Simulation summary

Formula & Symmetry & Case & Method & Remark & Result \\
\hline
Y₂AgSe & No. 63 & - & HSEsol & - & density of states within about 0.2 eV of the Fermi level 0.431 states/eV per atom \\
Ga₈As₃Sb₅ & No. 38 & - & DFT (PBEsol) & - & theoretical gap between filled and empty levels 0.000 eV \\
Rb2CaZn2S4 & C2/m & Al substituting for Zn, 1 in 8 & DFT (PBEsol) & doubtful: it relaxed to a cell whose proportions differ from the given one's by over 8% & theoretical widest gap near the Fermi level 2.360 eV; theoretical gap between filled and empty levels 0.000 eV \\
W₃VS₇Se & No. 6 & neutral Va_S (site 2 of 7), 24-atom cell, chemical potentials of the pure elements & MACE-MPA-0 (machine-learned potential) & doubtful: it includes the strain energy of another functional's geometry & formation energy 2.8 eV \\
Bi₆WO₁₂ & No. 148 & P_O (next to 1 W), site fraction 1/24 & hybrid DFT (HSE06) & doubtful: the cell isn't fully relaxed & theoretical widest gap near the Fermi level 1.606 eV; theoretical gap between filled and empty levels 1.606 eV; net spin moment of the cell 1 μB; largest spin moment on one atom 0.503 μB \\
Co₅Pt₇ & No. 8 & Ir_Co (site 4 of 5), site fraction 1/15 & DFT (r2SCAN) & - & lattice constant a 11.33 Å; lattice constant b 3.817 Å; lattice constant c 8.560 Å; mean distance from the doped site to its 12 nearest neighbours 2.649 Å; change in volume per atom 0.574 % \\
Li6Sn2SiF18 & P3 & - & r2SCAN+D3(BJ) & - & theoretical band gap 6.7 eV \\
Sn3Ge3Se2Te4 & P1 & - & r2SCAN+rVV10 & - & lattice constant a 4.229 Å; lattice constant b 7.348 Å; lattice constant c 11.66 Å \\